Compound & System & Theory & Remark & Net s spin on the atom (in its PAW sphere) [electrons] & Net p spin on the atom (in its PAW sphere) [electrons] & Net d spin on the atom (in its PAW sphere) [electrons] \\
\hline
a-GaZnO (Ga:Zn = 5:1) & Ga atom (neighbours O at 1.78, 1.80 and 1.83 Å; nearest metal Ga at 2.77 Å; 1.9 Å from the defect) with the most spin in its sphere at an O vacancy (charge +1; the missing O was bonded to 2 Ga and 1 Zn; nearest metals Ga at 1.9 Å, Ga at 1.9 Å, Zn at 2.6 Å, Ga at 3.1 Å and Ga at 3.3 Å) & DFT-r2SCAN & a learned potential made the glass; this form is never the stable one in HSE06 & 0.037 & 0.084 & 0.018 \\
amorphous Ga-Zn oxide (Ga:Zn = 2:1) & Ga atom (neighbours O at 1.79, 1.83, 1.84 and 1.91 Å; nearest metal Ga at 2.68 Å; 4.39 Å from the defect) at an O vacancy (charge +1; the missing O was bonded to 3 Ga; nearest metals Ga at 1.7 Å, Ga at 2.4 Å, Zn at 3.3 Å, Zn at 3.4 Å and Ga at 3.5 Å) & HSE06 on r²SCAN geometries & a learned potential made the glass; this form is never the stable one in HSE06 & 0.004 & 0.004 & 0.000 \\
amorphous InGaZnO4 of low density (5.24 g/cm³) & In atom (neighbours O at 2.06, 2.16, 2.18, 2.19, 2.24 and 2.28 Å; nearest metal Zn at 3.01 Å; 4.04 Å from the defect) at an O vacancy (charge +1; the missing O was bonded to 1 Ga and 2 Zn; nearest metals Ga at 1.5 Å, Zn at 1.8 Å, Zn at 2.1 Å, Zn at 3.4 Å and Ga at 3.6 Å) & DFT-r2SCAN & a learned potential made the glass; this form is never the stable one in HSE06 & 0.003 & 0.002 & 0.001 \\
amorphous-phase Ga$_{2}$O$_{3}$ & Ga atom (neighbours O at 1.86, 1.88, 1.91, 1.99 and 2.06 Å; nearest metal Ga at 2.95 Å; 4.65 Å from the defect) at an O vacancy (charge +1; the missing O was bonded to 3 Ga; nearest metals Ga at 1.7 Å, Ga at 2.0 Å, Ga at 2.3 Å, Ga at 3.3 Å and Ga at 3.3 Å) & HSE06 on r²SCAN geometries & a learned potential made the glass; this form is never the stable one in HSE06 & 0.003 & 0.002 & 0.001 \\